Calculated properties

Task: estimate the r²SCAN+rVV10 result for the reaction Si-N + HBr → Si-Br + H-N of one molecule with one Si-N bond in hydrogenated amorphous silicon carbonitride (a-SiCN:H, 39 at.% H, Si36N22C28H54 cell) (at one 1.77 Å bond picked for a low transition state, with the attacked Si bonded to 1 H, 1 N and 2 C, and the leaving N to 1 H and 2 Si at angles of 114° and 121° to the bond) (remark: this method missed its lab check on reaction energies; the glass is a bond-switching model).
Answer: reaction energy ΔE referenced to the isolated molecule and the bare glass, negative if favorable -1.64 eV

Q: What does transition-state theory on r²SCAN+rVV10 give for the reaction Zr-O + H2 → Zr-H + H-O of one molecule with one Zr-O bond in non-crystalline ZrO2 (one representative bond, d(Zr–O) = 2.02 Å, forming ∠Zr–O–Zr = 107° and 145°, attacked Zr bound to 7 O, leaving O to 3 Zr) (remark: not checked against measurements; a learned potential made the glass; other bonds change too; may be several orders of magnitude too high; the search is unsure in glasses with a metal; includes the molecule's move from another atom, where it may react more easily; the attacked bond doesn't fully break; no tunnelling or back reaction)?
A: The base-10 logarithm of the unimolecular rate constant in s⁻¹ for reaction of the pre-reactive complex at 25 °C is -11.7.